First-principles data

InGaZnO4 in a low-density amorphous state at 4.75 g/cm³, In atom (neighbours O at 2.10, 2.17, 2.19 and 2.20 Å; H at 1.75 Å; nearest metal Ga at 2.95 Å; 1.75 Å from the defect) at interstitial H (charge -1; as H on metal; nearest metals In at 1.7 Å, Ga at 2.8 Å, Ga at 3.5 Å and Zn at 3.7 Å); DFT-r2SCAN (remark: not checked against measurements; a learned potential made the glass; usually not the lowest form at this charge; without the cell's charged background, about 0.2 eV higher per unit of positive charge; with the core hole its sign may differ); initial-state chemical shift of the In 1s binding energy from its mean in the defect-free film -0.53 eV; initial-state In 1s core-level shift (CLS) from the same atom's binding energy in the pristine structure -0.92 eV